DFT results

barium hypomanganate (space group #166) (element: Mn) was studied in r2SCAN+U, where its main component V_zz of the manganese EFG tensor equals 0.67 10²¹ V/m², its Mn quadrupolar asymmetry parameter η_Q equals 0.00, its quadrupole coupling constant (QCC) of manganese-55 equals 5.35 MHz and its highest ⁵⁵Mn NQR frequency equals 1.60 MHz.